formula  symmetry  case  theory  remark  result
InPd  #221  under biaxial strain of +3% in the (001) plane  DFT (PBE)  -  electronic DOS in a window of about ±0.2 eV centered on the Fermi energy 0.398 states/eV per atom; energy difference ΔE with respect to the unstrained lattice 8.567 meV/atom; ⟨σ∥⟩ (tension positive) 2.497 GPa
AlIn2P2Sb  #156  in the unit cell of In2AlAs2Sb  PBEsol+D3(BJ)  doubtful  electronic DOS in a window of about ±0.2 eV centered on the Fermi energy 0.052 states/eV per atom
rock-salt hafnium nitride  #225  -  r2SCAN+rVV10  -  electronic DOS in a window of about ±0.2 eV centered on the Fermi energy 0.293 states/eV per atom; mean carrier speed at the Fermi energy 11.27 10⁵ m/s
MoO2  P42/mnm  on the lattice of PbO2  DFT (PBEsol)  -  electronic DOS in a window of about ±0.2 eV centered on the Fermi energy 0.332 states/eV per atom; spin polarization ratio near the Fermi energy 99.71 %; largest local magnetic moment (spin contribution) 1.881 μ_B
CaY2CrO6  R-3  -3% biaxial strain in the (0001) plane  AM05  -  electronic DOS in a window of about ±0.2 eV centered on the Fermi energy 0.561 states/eV per atom; spin polarization ratio near the Fermi energy 100 %; largest local magnetic moment (spin contribution) 1.891 μ_B
O6ReW  #123  -  vdW-DF-cx  -  electronic DOS in a window of about ±0.2 eV centered on the Fermi energy 0.157 states/eV per atom
SrSn2  P6/mmm  -  PBEsol+D3(BJ)  -  electronic DOS in a window of about ±0.2 eV centered on the Fermi energy 0.483 states/eV per atom; single-crystal elastic constant C11 48.00 GPa; single-crystal elastic constant C12 57.77 GPa; single-crystal elastic constant C13 31.66 GPa; single-crystal elastic constant C33 22.55 GPa; single-crystal elastic constant C44 23.16 GPa
GeNbO4  #119  -  DFT-LDA  -  electronic DOS in a window of about ±0.2 eV centered on the Fermi energy 0.384 states/eV per atom
Sb2GaP3  Imm2  on the lattice of In2GaP3  r2SCAN meta-GGA  -  electronic DOS in a window of about ±0.2 eV centered on the Fermi energy 0.464 states/eV per atom
Co2Fe  #12  -  PW91  -  electronic DOS in a window of about ±0.2 eV centered on the Fermi energy 0.892 states/eV per atom; spin polarization ratio near the Fermi energy -63.53 %; largest local magnetic moment (spin contribution) 2.539 μ_B
FeIrMn2  #225  [001] axis strained uniaxially by +1%  DFT (PBE)  -  electronic DOS in a window of about ±0.2 eV centered on the Fermi energy 0.877 states/eV per atom; mean carrier speed at the Fermi energy 3.200 10⁵ m/s; spin polarization ratio near the Fermi energy 81.26 %; largest local magnetic moment (spin contribution) 2.666 μ_B; energy difference ΔE with respect to the unstrained lattice 0.353 meV/atom; uniaxial stress σ (positive in tension) 0.932 GPa
HfNbO6Sr2  #123  at a pressure of 3 GPa  r2SCAN meta-GGA  -  electronic DOS in a window of about ±0.2 eV centered on the Fermi energy 0.225 states/eV per atom
CaIn2Al2  Imm2  -  DFT (PBEsol)  -  electronic DOS in a window of about ±0.2 eV centered on the Fermi energy 0.293 states/eV per atom
ordered W0.5Mo0.5N  #156  +2% biaxial strain in (10-10), no Poisson relaxation  r2SCAN meta-GGA  -  electronic DOS in a window of about ±0.2 eV centered on the Fermi energy 0.698 states/eV per atom
Au4InSn  C2  -  DFT (PBE)  -  electronic DOS in a window of about ±0.2 eV centered on the Fermi energy 0.310 states/eV per atom
CdMgSc2V2  #65  +2.4% biaxial strain in (001), no Poisson relaxation  DFT (PBE)  -  electronic DOS in a window of about ±0.2 eV centered on the Fermi energy 0.708 states/eV per atom; energy difference ΔE with respect to the unstrained lattice 8.683 meV/atom; ⟨σ∥⟩ (tension positive) 2.928 GPa
ordered ZrS1.5Te0.5  #156  under biaxial strain of -3% in the (0001) plane  r2SCAN meta-GGA  -  electronic DOS in a window of about ±0.2 eV centered on the Fermi energy 0.501 states/eV per atom
AgLa3  #194  -  AM05  -  electronic DOS in a window of about ±0.2 eV centered on the Fermi energy 1.263 states/eV per atom
ZrNbCN  P4/mmm  -  DFT (PBEsol)  -  electronic DOS in a window of about ±0.2 eV centered on the Fermi energy 0.357 states/eV per atom; mean carrier speed at the Fermi energy 7.897 10⁵ m/s
palladium diselenide  #164  in the unit cell of PdTe2  DFT-LDA  -  electronic DOS in a window of about ±0.2 eV centered on the Fermi energy 0.438 states/eV per atom; mean carrier speed at the Fermi energy 4.054 10⁵ m/s
Mg2PbSr  #123  -  LAK  -  electronic DOS in a window of about ±0.2 eV centered on the Fermi energy 0.487 states/eV per atom; mean carrier speed at the Fermi energy 6.825 10⁵ m/s
KN2NaPb  #115  -  WC  doubtful  electronic DOS in a window of about ±0.2 eV centered on the Fermi energy 0.157 states/eV per atom
Ge2NiPd  #31  -  rSCAN  -  electronic DOS in a window of about ±0.2 eV centered on the Fermi energy 0.290 states/eV per atom
CrMnP2  #164  -  SCAN  doubtful  electronic DOS in a window of about ±0.2 eV centered on the Fermi energy 0.595 states/eV per atom; mean carrier speed at the Fermi energy 2.969 10⁵ m/s; spin polarization ratio near the Fermi energy -37.58 %; largest local magnetic moment (spin contribution) 2.367 μ_B